Calculated properties

Calculations on gaseous BeCl2 (name: beryllium dichloride) with G0W0@ωB97X-D3(BJ)//ωB97X-D3(BJ) (remark: not checked against measurements) yield a binding energy of occupied level 2 counted down from the HOMO, degenerate levels counted once of 13.0 eV, a binding energy of occupied level 3 counted down from the HOMO, degenerate levels counted once of 14.3 eV, a binding energy of occupied level 4 counted down from the HOMO, degenerate levels counted once of 14.8 eV and a binding energy of occupied level 5 counted down from the HOMO, degenerate levels counted once of 25.5 eV. Calculations on gaseous AlMe2(SiCl3) (name: dimethyl(trichlorosilyl)aluminium) with G0W0@ωB97X-D3(BJ)//ωB97X-D3(BJ) (remark: not checked against measurements) yield a binding energy of occupied level 2 counted down from the HOMO, degenerate levels counted once of 10.8 eV, a binding energy of occupied level 3 counted down from the HOMO, degenerate levels counted once of 11.5 eV, a binding energy of occupied level 4 counted down from the HOMO, degenerate levels counted once of 11.8 eV, a binding energy of occupied level 5 counted down from the HOMO, degenerate levels counted once of 12.5 eV, a binding energy of occupied level 6 counted down from the HOMO, degenerate levels counted once of 12.8 eV and a binding energy of occupied level 7 counted down from the HOMO, degenerate levels counted once of 14.2 eV. With G0W0@ωB97X-D3(BJ)//ωB97X-D3(BJ), we obtain for gaseous SnMeBr (name: bromo(methyl)tin) (remark: not checked against measurements) a binding energy of occupied level 2 counted down from the HOMO, degenerate levels counted once of 10.5 eV, a binding energy of occupied level 3 counted down from the HOMO, degenerate levels counted once of 11.1 eV, a binding energy of occupied level 4 counted down from the HOMO, degenerate levels counted once of 14.2 eV, a binding energy of occupied level 5 counted down from the HOMO, degenerate levels counted once of 15.0 eV, a binding energy of occupied level 6 counted down from the HOMO, degenerate levels counted once of 22.2 eV and a binding energy of occupied level 7 counted down from the HOMO, degenerate levels counted once of 23.3 eV. With G0W0@ωB97X-D3(BJ)//ωB97X-D3(BJ), we obtain for gaseous AlMe2Cl (name: chlorodimethylaluminium (DMAC)) (remark: not checked against measurements) a binding energy of occupied level 2 counted down from the HOMO, degenerate levels counted once of 11.9 eV, a binding energy of occupied level 3 counted down from the HOMO, degenerate levels counted once of 11.9 eV, a binding energy of occupied level 4 counted down from the HOMO, degenerate levels counted once of 14.2 eV, a binding energy of occupied level 5 counted down from the HOMO, degenerate levels counted once of 14.5 eV, a binding energy of occupied level 6 counted down from the HOMO, degenerate levels counted once of 22.3 eV and a binding energy of occupied level 7 counted down from the HOMO, degenerate levels counted once of 24.5 eV. Calculations on gaseous InCl(NMe2)2 (name: chlorobis(dimethylamido)indium) with G0W0@ωB97X-D3(BJ)//ωB97X-D3(BJ) (remark: not checked against measurements) yield a binding energy of occupied level 2 counted down from the HOMO, degenerate levels counted once of 8.8 eV, a binding energy of occupied level 3 counted down from the HOMO, degenerate levels counted once of 10.9 eV, a binding energy of occupied level 4 counted down from the HOMO, degenerate levels counted once of 11.3 eV, a binding energy of occupied level 5 counted down from the HOMO, degenerate levels counted once of 11.4 eV, a binding energy of occupied level 6 counted down from the HOMO, degenerate levels counted once of 11.5 eV and a binding energy of occupied level 7 counted down from the HOMO, degenerate levels counted once of 13.2 eV. Calculations on gaseous AlH (name: aluminium monohydride) with G0W0@ωB97X-D3(BJ)//ωB97X-D3(BJ) (remark: not checked against measurements) yield a binding energy of occupied level 2 counted down from the HOMO, degenerate levels counted once of 13.1 eV. With G0W0@ωB97X-D3(BJ)//ωB97X-D3(BJ), we obtain for gaseous Sb(OH)(OiPr)2 (name: hydroxodiisopropoxoantimony) (remark: not checked against measurements) a binding energy of occupied level 2 counted down from the HOMO, degenerate levels counted once of 10.2 eV, a binding energy of occupied level 3 counted down from the HOMO, degenerate levels counted once of 10.7 eV, a binding energy of occupied level 4 counted down from the HOMO, degenerate levels counted once of 11.7 eV, a binding energy of occupied level 5 counted down from the HOMO, degenerate levels counted once of 12.1 eV, a binding energy of occupied level 6 counted down from the HOMO, degenerate levels counted once of 12.6 eV and a binding energy of occupied level 7 counted down from the HOMO, degenerate levels counted once of 12.9 eV. Calculations on gaseous SbH2(NMe2) (name: (dimethylamido)dihydridoantimony) with G0W0@ωB97X-D3(BJ)//ωB97X-D3(BJ) (remark: not checked against measurements) yield a binding energy of occupied level 2 counted down from the HOMO, degenerate levels counted once of 9.5 eV, a binding energy of occupied level 3 counted down from the HOMO, degenerate levels counted once of 11.8 eV, a binding energy of occupied level 4 counted down from the HOMO, degenerate levels counted once of 12.2 eV, a binding energy of occupied level 5 counted down from the HOMO, degenerate levels counted once of 13.1 eV, a binding energy of occupied level 6 counted down from the HOMO, degenerate levels counted once of 14.0 eV and a binding energy of occupied level 7 counted down from the HOMO, degenerate levels counted once of 15.2 eV.